First-principles data

Calculations on Sc_{La} in LaSb5O12 (R-3m) (1 of 4 replaced) with PBEsol yield a substitution energy E_sub of 2.41 eV.

With PBEsol, we obtain for a (110) film of ZnPdLa3 (slab thickness of about 10 Å, indexed in the ordered cell, La atoms nearest the surface replaced with Y) a computed energy band gap of 0.00 eV.

With r²SCAN+D3(BJ), we obtain for TiZrI5Br (Cm) (remark: doubtful: the k-mesh, or the interpolation on it, may be too coarse) a largest atomic spin magnetic moment of 0.852 μB.

Calculations on a neutral In vacancy (site 2 of 2) in CaIn2PbBr6 (R3) (30-atom cell) with rVV10 yield a computed largest energy gap near the Fermi level of 1.748 eV and a computed gap between the highest occupied and lowest unoccupied levels of 0.151 eV.

Calculations on the Zn2Pd8As (001) surface (Immm) (19.7 Å thick film) with SG4 yield an average DOS within approximately ±0.2 eV of the Fermi level of 0.478 states/eV per atom.

Calculations on Zr_{Hf} (site 1 of 2) in Pt12FeHf3 (P4/mmm) (1 of 6 replaced) with r2SCAN yield a substitution energy E_sub of 0.15 eV.

Calculations on Fe2USi2 (I4/mmm) with r2SCAN (remark: doubtful) yield an E_form of -0.44 eV/atom.

With PBEsol, we obtain for Co_{V}^0 in Co4VZr (F-43m) (24-atom host supercell) (remark: doubtful) an average DOS within approximately ±0.4 eV of the Fermi level of 1.533 states/eV per atom, a spin polarisation near the Fermi level of -38.40 %, a cell spin magnetic moment of 10.71 μB and a largest atomic spin magnetic moment of 1.597 μB.